{"formula": "Ca2InCl5", "sg": "Cmcm, #63", "xc": "r²SCAN+rVV10", "distance to the next valence band [eV]": 0.00}
{"formula": "Y5Si2Bi2", "sg": "Cmce, #64", "xc": "r²SCAN+rVV10", "electrons per atom (filled shells, Bi 6p)": 3.8, "band centre from the Fermi level (filled shells, Bi 6p) [eV]": -2.79}